First-principles data

- 4H-Ge, +4.5% shear deformation between [112̄0] and [11̄00]: r²SCAN mean distance to the nearest neighbour 2.437 Å, shortest distance from Ge to its first shell of neighbours 2.437 Å, longest distance from Ge to its first shell of neighbours 2.474 Å
- Lu3FeO6 (Cmc21): TASK (remark: doubtful) hole mass (harmonic mean over directions) 1.675 m_e